With ωB97M-V/SMD//B3LYP-D4, we obtain for the aqueous oxidation of the Ge-Ge bond of GeH3-GeH3 (a cluster model of germanium) by H2O2 with HCl (3 further explicit waters, etchant at 1 mol/L, its parts already together, one-step oxidation) (remark: this method missed its lab check; probably too high, as this functional overestimates saddles with a long O-O bond) an electronic energy of the transition state relative to the separated reactants (2 Ge-O bonds form, Ge-Ge breaks, O-O breaks and H transfer) of 109.5 kJ/mol.
With ωB97M-V/SMD//B3LYP-D4, we obtain for Al–N bond cleavage in Al(NH2)2(NH3)-NHAl(NH2)2(NH3) (a cluster model of AlN) by OH⁻ in aqueous solution (3 further explicit waters, etchant at 1 mol/L, hydrolysis) (remark: this method missed its lab check; includes the metal's uptake of water; the metal may hold too few waters; forms with a further bridge, which can be much lower, were left out) an electronic energy of the transition state relative to the separated reactants (Al-N breaks) of -192.8 kJ/mol and an electronic energy of the product complex relative to the separated reactants of -223.8 kJ/mol.
Calculations on the aqueous cleavage of the Si-Cl bond of Si(SiH3)3-Cl (a cluster model of silicon after a halogen's etch) by water (1 further explicit water, in pure water, direct path with no adduct) with ωB97M-V/SMD//B3LYP-D4 (remark: this method missed its lab check; no saddle was found, so a constrained structure stands in for it) yield an electronic energy of the transition state relative to the separated reactants (Si-O forms, Si-Cl breaks and H transfer) of 40.2 kJ/mol.
With ωB97M-V/SMD//B3LYP-D4, we obtain for the reaction SiH(SiH3)2-SiH3 + H2O (Si-Si cleavage, aqueous, Si cluster model) (1 further explicit water, in pure water, direct path with no adduct) (remark: this method missed its lab check; a structure keeps a stray imaginary mode) an electronic energy of the transition state relative to the separated reactants (Si-O forms, Si-Si breaks and H transfer) of 124.7 kJ/mol.